wurtzite aluminum nitride, Mg-Mg pair (Mg_Al–Mg_Al), charge +1, spin 3/2, about C1 symmetry, nucleus: N with 3 Al at 1.90 to 1.94 Å and 1 Mg at 2.13 Å, 3.46 Å from the atom with the most spin
functional: r²SCAN on HSE06 geometries
quadrupolar coupling constant C_Q for nitrogen-14: 4.36 MHz
net unpaired spin inside the atomic Voronoi polyhedron: 0.559 electrons

h-BN (P63/mmc), Si on B's site next to a vacancy of B, at the measured lattice, charge -3, spin 1/2, about C1 symmetry, nucleus: N with 2 B at 1.41 to 1.45 Å and 1 Si at 1.71 Å, 1.71 Å from the atom with the most spin
functional: r²SCAN on HSE06 geometries
remark: the sign means little, as η is near 1
quadrupolar coupling constant C_Q for nitrogen-14: -0.46 MHz

alpha-gallium nitride, Be-Mn pair (Be_Ga–Mn_Ga), charge +1, spin 1, about Cs symmetry, nucleus: N with 1 Mn at 1.83 Å and 3 Ga at 2.02 to 2.04 Å, 1.83 Å from the atom with the most spin, mean of 2 alike
functional: r²SCAN on HSE06 geometries
quadrupolar coupling constant C_Q for nitrogen-14: 0.96 MHz
net unpaired spin inside the atomic Voronoi polyhedron: -0.016 electrons